DFT results

formula; symmetry; case; theory; result
B2 RhAl; Pm-3m; -; HSEsol; density of states within about 0.4 eV of the Fermi energy 0.211 states/eV per atom
SSe6TeTi2Zr2; Pm; superlattice, 1/1 stacking; LDA; density of states within about 0.4 eV of the Fermi energy 0.412 states/eV per atom
AsCrMnP; Pm; superlattice, 1/1 stacking; PBEsol; "density of states within about 0.4 eV of the Fermi energy 0.710 states/eV per atom; degree of spin polarisation around EF 4.24 %; maximum site-projected spin moment 1.952 μ_B"
CuPdAu2Ni2Sn4; P3m1; 2 + 2 superlattice; PBEsol; density of states within about 0.4 eV of the Fermi energy 0.363 states/eV per atom